{"formula": "Ni2Si", "sg": "Pnma", "case": "dissolved Ca, rich limits set by the pure elements or spontaneous vacancies, ignoring other compounds", "xc": "PBEsol on r2SCAN geometries", "remark": "the same calculation in r2SCAN missed its lab check; this route is in doubt", "equilibrium E_a for Ni-vacancy-assisted diffusion from the ground-state site, Ni-rich [eV]": 4.20, "activation energy for Ni-vacancy-mediated diffusion at equilibrium under Si-rich conditions, referenced to the most stable site [eV]": 1.56}
{"formula": "trinickel silicide (Ni3Si)", "sg": "Pm-3m, No. 221", "case": "Zr impurity, chemical-potential range limited by precipitation of the pure elements or by vacancies forming spontaneously, without other compounds as competing phases", "xc": "optB86b-vdW on r2SCAN geometries", "remark": "the same calculation in r2SCAN missed its lab check", "equilibrium E_a for Ni-vacancy-assisted diffusion from the ground-state site, Ni-rich [eV]": 4.15, "activation energy for Ni-vacancy-mediated diffusion at equilibrium under Si-rich conditions, referenced to the most stable site [eV]": 1.52}